Task: estimate the r2SCAN result for an Al5P3As2(100) slab [Imm2, orthorhombic] (d_slab = 5.9 Å).
Answer: electron affinity 5.13 eV

Q: What does LDA give for a sheet of HfSSe [Cm] (1 layer)?
A: The calculated smallest direct gap is 0.719 eV.

Task: estimate the r2SCAN result for a neutral Li interstitial in LiBiO3 [R-3] (40-atom cell).
Answer: calculated widest gap near the Fermi level 1.602 eV and calculated gap between filled and empty levels 0.000 eV
When undoped LiBiO3 (Pccn) is measured, the optical gap is 1.7 eV (diffuse reflectance).

Q: What does SevenNet-0 (machine-learned potential) give for titanium orthosilicate [Cmmm, orthorhombic]?
A: The energy of formation is -2.81 eV/atom.

Q: What does PBEsol give for a K5Cl3Br2(100) slab [Immm, orthorhombic] (d_slab = 6.7 Å)?
A: The ionization energy is 5.57 eV.

Q: What does PBEsol give for distrontium nitride [R-3m, rhombohedral]?
A: The volume is 28.7 Å³/atom.

Task: estimate the rev-vdW-DF2 result for WSiC2 [P3m1, trigonal].
Answer: density of states within about 0.4 eV of the Fermi level 0.342 states/eV per atom

Task: estimate the PET-MAD-S 1.6 (machine-learned potential) result for AlInGa4As6 [C222].
Answer: longitudinal speed of sound in a polycrystal 4.700 km/s, transverse speed of sound in a polycrystal 2.710 km/s and elastic Debye temperature 311.8 K